| compound | space group | case | method | remark | thermoelectric power at 900 K and a carrier density of 1e+18 cm⁻³ [μV/K] | thermoelectric power at 900 K and a carrier density of 1e+19 cm⁻³ [μV/K] | thermoelectric power at 900 K and a carrier density of 1e+20 cm⁻³ [μV/K] | thermoelectric power at 900 K and a carrier density of 1e+21 cm⁻³ [μV/K] |
|---|---|---|---|---|---|---|---|---|
| Rb2PaF7 | C2/c | electrons | r2SCAN with spin–orbit coupling | The electrons are so heavy that they may hop rather than move in bands, which the calculation assumes | -895 | -697 | -498 | -299 |